Computed values

formula & space group & method & result \\
\hline
InAu8Pd2 & C2/m & r²SCAN & unscreened free-carrier plasma energy ħω_p 7.19 eV; lowest of the three principal unscreened plasma energies 6.93 eV; negative of the ratio of the real to the imaginary part of the permittivity at 633 nm 0.71; fraction of incident sunlight absorbed by an opaque specimen 28 %; T_vis of a 10 nm film 34 %; bandwidth of hyperbolic dispersion 0.00 eV \\
V3Ti & Fm-3m & r²SCAN & unscreened free-carrier plasma energy ħω_p 4.73 eV; lowest bulk plasmon energy 9.52 eV; fraction of incident sunlight absorbed by an opaque specimen 43 %; T_vis of a 10 nm film 25 %; absorptive part ε_2 of the interband dielectric function averaged from 800 to 2500 nm 28 \\
Al2Pt2MgCa & P-3m1 & r²SCAN & unscreened free-carrier plasma energy ħω_p 5.91 eV; lowest of the three principal unscreened plasma energies 4.36 eV; lowest bulk plasmon energy 2.79 eV; transparency window width above the plasmon energy 0.00 eV; negative of the ratio of the real to the imaginary part of the permittivity at 633 nm 0.47; fraction of incident sunlight absorbed by an opaque specimen 33 % \\
ZnPt5Fe4 & P4/mmm & r²SCAN & unscreened free-carrier plasma energy ħω_p 6.48 eV; lowest of the three principal unscreened plasma energies 6.08 eV; fraction of incident sunlight absorbed by an opaque specimen 37 %; T_vis of a 10 nm film 17 %; bandwidth of hyperbolic dispersion 0.00 eV; absorptive part ε_2 of the interband dielectric function averaged from 800 to 2500 nm 19 \\
Pd5CaAs2 & Immm & r²SCAN & unscreened free-carrier plasma energy ħω_p 3.31 eV; lowest of the three principal unscreened plasma energies 2.93 eV; lowest bulk plasmon energy 14.30 eV; negative of the ratio of the real to the imaginary part of the permittivity at 633 nm 0.09; fraction of incident sunlight absorbed by an opaque specimen 44 %; T_vis of a 10 nm film 33 % \\
Ga2Ir3Mg & P4/mmm & r²SCAN & unscreened free-carrier plasma energy ħω_p 6.00 eV; lowest of the three principal unscreened plasma energies 5.58 eV; lowest bulk plasmon energy 19.86 eV; fraction of incident sunlight absorbed by an opaque specimen 44 %; T_vis of a 10 nm film 30 %; bandwidth of hyperbolic dispersion 0.00 eV \\
FeNbGe & P4/nmm & r²SCAN & unscreened free-carrier plasma energy ħω_p 2.59 eV; lowest of the three principal unscreened plasma energies 2.38 eV; lowest bulk plasmon energy 19.54 eV; fraction of incident sunlight absorbed by an opaque specimen 42 %; T_vis of a 10 nm film 20 %; bandwidth of hyperbolic dispersion 0.00 eV \\
La2Ru & Pnma & r²SCAN & unscreened free-carrier plasma energy ħω_p 1.97 eV; lowest of the three principal unscreened plasma energies 1.64 eV; lowest bulk plasmon energy 10.74 eV; fraction of incident sunlight absorbed by an opaque specimen 45 %; T_vis of a 10 nm film 22 %; bandwidth of hyperbolic dispersion 0.00 eV \\
Bi2InPd9 & P4/mmm & r²SCAN & unscreened free-carrier plasma energy ħω_p 2.81 eV; lowest of the three principal unscreened plasma energies 2.24 eV; negative of the ratio of the real to the imaginary part of the permittivity at 633 nm 0.24; fraction of incident sunlight absorbed by an opaque specimen 36 %; T_vis of a 10 nm film 14 %; bandwidth of hyperbolic dispersion 0.00 eV \\
Cs2Sn2Sb2Te & C2/m & r²SCAN+rVV10 & unscreened free-carrier plasma energy ħω_p 2.16 eV; lowest of the three principal unscreened plasma energies 0.73 eV; lowest bulk plasmon energy 2.01 eV; transparency window width above the plasmon energy 0.00 eV; fraction of incident sunlight absorbed by an opaque specimen 66 %; T_vis of a 10 nm film 55 % \\
Zn3Mg2Ca & P63/mmc & r²SCAN & unscreened free-carrier plasma energy ħω_p 5.27 eV; lowest of the three principal unscreened plasma energies 5.05 eV; lowest bulk plasmon energy 11.32 eV; negative of the ratio of the real to the imaginary part of the permittivity at 633 nm 1.1; fraction of incident sunlight absorbed by an opaque specimen 23 %; T_vis of a 10 nm film 19 % \\
AlCr4Ti & F-43m & r²SCAN & unscreened free-carrier plasma energy ħω_p 4.09 eV; lowest bulk plasmon energy 20.06 eV; negative of the ratio of the real to the imaginary part of the permittivity at 633 nm 0.10; fraction of incident sunlight absorbed by an opaque specimen 34 %; T_vis of a 10 nm film 12 %; absorptive part ε_2 of the interband dielectric function averaged from 800 to 2500 nm 57 \\
Zn4Ag4Mg3 & I4/mmm & r²SCAN & unscreened free-carrier plasma energy ħω_p 7.63 eV; lowest of the three principal unscreened plasma energies 7.07 eV; lowest bulk plasmon energy 9.40 eV; negative of the ratio of the real to the imaginary part of the permittivity at 633 nm 0.60; fraction of incident sunlight absorbed by an opaque specimen 22 %; T_vis of a 10 nm film 21 % \\
Ni6AuZn5 & P2/m & r²SCAN & unscreened free-carrier plasma energy ħω_p 5.23 eV; lowest of the three principal unscreened plasma energies 4.47 eV; lowest bulk plasmon energy 11.58 eV; negative of the ratio of the real to the imaginary part of the permittivity at 633 nm 0.48; fraction of incident sunlight absorbed by an opaque specimen 38 %; T_vis of a 10 nm film 33 % \\
Au7As & Fm-3m & r²SCAN & unscreened free-carrier plasma energy ħω_p 5.89 eV; negative of the ratio of the real to the imaginary part of the permittivity at 633 nm 0.85; fraction of incident sunlight absorbed by an opaque specimen 29 %; T_vis of a 10 nm film 26 %; absorptive part ε_2 of the interband dielectric function averaged from 800 to 2500 nm 51 \\
ScYb2SbO6 & P21/c & r²SCAN & unscreened free-carrier plasma energy ħω_p 0.46 eV; lowest of the three principal unscreened plasma energies 0.39 eV; lowest bulk plasmon energy 1.03 eV; transparency window width above the plasmon energy 0.00 eV; fraction of incident sunlight absorbed by an opaque specimen 81 %; T_vis of a 10 nm film 91 % \\
Al2NiCr & P4/mmm & r²SCAN & unscreened free-carrier plasma energy ħω_p 3.26 eV; lowest of the three principal unscreened plasma energies 3.04 eV; lowest bulk plasmon energy 18.50 eV; fraction of incident sunlight absorbed by an opaque specimen 49 %; T_vis of a 10 nm film 21 %; bandwidth of hyperbolic dispersion 0.00 eV \\
Ga2Pt2SrBa & P-3m1 & r²SCAN & unscreened free-carrier plasma energy ħω_p 4.61 eV; lowest of the three principal unscreened plasma energies 2.75 eV; lowest bulk plasmon energy 11.17 eV; negative of the ratio of the real to the imaginary part of the permittivity at 633 nm 0.45; fraction of incident sunlight absorbed by an opaque specimen 39 %; T_vis of a 10 nm film 40 % \\
Al4Pt3La2Ge & P-4m2 & r²SCAN & unscreened free-carrier plasma energy ħω_p 3.99 eV; lowest of the three principal unscreened plasma energies 2.03 eV; lowest bulk plasmon energy 14.79 eV; negative of the ratio of the real to the imaginary part of the permittivity at 633 nm 0.17; fraction of incident sunlight absorbed by an opaque specimen 39 %; T_vis of a 10 nm film 30 % \\
Sn2PtRhLa & P4/nmm & r²SCAN & unscreened free-carrier plasma energy ħω_p 3.60 eV; lowest of the three principal unscreened plasma energies 1.88 eV; lowest bulk plasmon energy 12.62 eV; negative of the ratio of the real to the imaginary part of the permittivity at 633 nm 0.03; fraction of incident sunlight absorbed by an opaque specimen 45 %; T_vis of a 10 nm film 29 % \\
Ga2Pd2Ir & Cmmm & r²SCAN & unscreened free-carrier plasma energy ħω_p 5.28 eV; lowest of the three principal unscreened plasma energies 4.71 eV; lowest bulk plasmon energy 15.09 eV; negative of the ratio of the real to the imaginary part of the permittivity at 633 nm 0.06; fraction of incident sunlight absorbed by an opaque specimen 44 %; T_vis of a 10 nm film 31 % \\
LaPt2In & Amm2 & r²SCAN & unscreened free-carrier plasma energy ħω_p 3.88 eV; lowest of the three principal unscreened plasma energies 1.82 eV; lowest bulk plasmon energy 10.94 eV; fraction of incident sunlight absorbed by an opaque specimen 44 %; T_vis of a 10 nm film 27 %; bandwidth of hyperbolic dispersion 0.10 eV \\
NbTiHf2N & P4/mmm & r²SCAN & unscreened free-carrier plasma energy ħω_p 4.35 eV; lowest of the three principal unscreened plasma energies 4.30 eV; lowest bulk plasmon energy 12.75 eV; fraction of incident sunlight absorbed by an opaque specimen 42 %; T_vis of a 10 nm film 24 %; bandwidth of hyperbolic dispersion 0.00 eV \\
LaPtIn & Pnma & r²SCAN & unscreened free-carrier plasma energy ħω_p 2.99 eV; lowest of the three principal unscreened plasma energies 2.35 eV; lowest bulk plasmon energy 12.44 eV; fraction of incident sunlight absorbed by an opaque specimen 43 %; T_vis of a 10 nm film 28 %; bandwidth of hyperbolic dispersion 0.00 eV \\